{"formula": "tetragonal Mg4PdZn3", "sg": "P4/mmm, No. 123", "xc": "DFT (r2SCAN)", "states at the Fermi level per eV per atom of its element (Pd 4d)": 0.13, "states at the Fermi level per eV per atom of its element (Zn 3d)": 0.004}
{"formula": "cubic NiPdCuSb", "sg": "F-43m, No. 216", "xc": "DFT (r2SCAN)", "states at the Fermi level per eV per atom of its element (Ni 3d)": 0.66, "states at the Fermi level per eV per atom of its element (Pd 4d)": 0.25, "states at the Fermi level per eV per atom of its element (Cu 3d)": 0.13, "states at the Fermi level per eV per atom of its element (Sb 5s)": 0.096, "states at the Fermi level per eV per atom of its element (Sb 5p)": 0.42}
{"formula": "orthorhombic Mg3Pd4Au", "sg": "Pmmm, No. 47", "xc": "DFT (r2SCAN)", "states at the Fermi level per eV per atom of its element (Pd 4d)": 0.10, "states at the Fermi level per eV per atom of its element (Au 5d)": 0.058}
{"formula": "monoclinic Ba2GaSb2", "sg": "C2/m, No. 12", "xc": "r2SCAN+rVV10", "states at the Fermi level per eV per atom of its element (Ba 5d)": 0.58, "states at the Fermi level per eV per atom of its element (Ga 4s)": 0.19, "states at the Fermi level per eV per atom of its element (Ga 4p)": 0.51, "states at the Fermi level per eV per atom of its element (Sb 5s)": 0.025, "states at the Fermi level per eV per atom of its element (Sb 5p)": 0.50}
{"formula": "rhombohedral Sc4Pd2Cu", "sg": "R-3m, No. 166", "xc": "DFT (r2SCAN)", "states at the Fermi level per eV per atom of its element (Sc 3d)": 0.80, "states at the Fermi level per eV per atom of its element (Pd 4d)": 0.12, "states at the Fermi level per eV per atom of its element (Cu 3d)": 0.16}
{"formula": "Y3Mg2Zn2", "sg": "C2/m", "xc": "DFT (r2SCAN)", "states at the Fermi level per eV per atom of its element (Y 4d)": 1.42, "states at the Fermi level per eV per atom of its element (Zn 3d)": 0.013}
{"formula": "monoclinic Ca3Au4Si2", "sg": "C2/m, No. 12", "xc": "DFT (r2SCAN)", "states at the Fermi level per eV per atom of its element (Ca 3d)": 0.29, "states at the Fermi level per eV per atom of its element (Au 5d)": 0.11, "states at the Fermi level per eV per atom of its element (Si 3p)": 0.80}
{"formula": "monoclinic Ni5Ge3", "sg": "C2/c, No. 15", "xc": "DFT (r2SCAN)", "states at the Fermi level per eV per atom of its element (Ni 3d)": 0.65, "states at the Fermi level per eV per atom of its element (Ge 4s)": 0.039, "states at the Fermi level per eV per atom of its element (Ge 4p)": 0.32}
{"formula": "tetragonal TiRhPtSn", "sg": "I-4m2, No. 119", "xc": "DFT (r2SCAN)", "states at the Fermi level per eV per atom of its element (Ti 3d)": 0.45, "states at the Fermi level per eV per atom of its element (Rh 4d)": 0.29, "states at the Fermi level per eV per atom of its element (Pt 5d)": 0.16, "states at the Fermi level per eV per atom of its element (Sn 5s)": 0.006, "states at the Fermi level per eV per atom of its element (Sn 5p)": 0.13}
{"formula": "orthorhombic ThCu3Al2", "sg": "Cmmm, No. 65", "xc": "DFT (r2SCAN)", "states at the Fermi level per eV per atom of its element (Th 6d)": 0.60, "states at the Fermi level per eV per atom of its element (Th 5f)": 0.23, "states at the Fermi level per eV per atom of its element (Cu 3d)": 0.074, "states at the Fermi level per eV per atom of its element (Al 3p)": 0.31}
{"formula": "ScMoC2", "sg": "R-3m", "xc": "DFT (r2SCAN)", "states at the Fermi level per eV per atom of its element (Sc 3d)": 0.21, "states at the Fermi level per eV per atom of its element (Mo 4d)": 0.91, "states at the Fermi level per eV per atom of its element (C 2p)": 0.27}
{"formula": "hexagonal Mg5Au4", "sg": "P63/mcm, No. 193", "xc": "DFT (r2SCAN)", "states at the Fermi level per eV per atom of its element (Au 5d)": 0.034}